DFT results

Q: What does r²SCAN give for Ni$_2$CuZn (space group P4/mmm, #123)?
A: The E$_{form}$ is -0.10 eV/atom.

Task: estimate the r²SCAN result for HfZrCo2 (space group Cmcm).
Answer: E$_{form}$ -0.36 eV/atom

Task: estimate the r²SCAN result for HfZrAs$_2$S$_2$ (space group Imm2, #44).
Answer: E$_{form}$ -1.38 eV/atom

Task: estimate the r2SCAN+rVV10 result for La$_4$Sb$_2$PS (space group P2/m, #10).
Answer: E$_{form}$ -1.81 eV/atom

Q: What does r²SCAN give for NiCo2PdTe6 (space group R3)?
A: The E$_{form}$ is -0.15 eV/atom.

Task: estimate the r2SCAN+U+rVV10 result for KNaFe$_2$Cl$_8$ (space group C2/m, #12).
Answer: E$_{form}$ -1.42 eV/atom

Q: What does r²SCAN give for ZrAu6In (space group C2/m)?
A: The E$_{form}$ is -0.33 eV/atom.

Task: estimate the r2SCAN+rVV10 result for In$_5$Sn$_2$Bi$_4$ (space group P2/m, #10).
Answer: E$_{form}$ 0.08 eV/atom

Task: estimate the r²SCAN result for BaCaMg2Si2 (space group P-3m1).
Answer: E$_{form}$ -0.42 eV/atom

Q: What does r²SCAN give for SnVSe2 (space group P63/mmc)?
A: The E$_{form}$ is -0.63 eV/atom.

Task: estimate the r²SCAN result for Pt$_2$TiGa (space group Pmmn, #59).
Answer: E$_{form}$ -0.90 eV/atom

Task: estimate the r2SCAN+U result for BaMnTeO6 (space group P312).
Answer: E$_{form}$ -2.05 eV/atom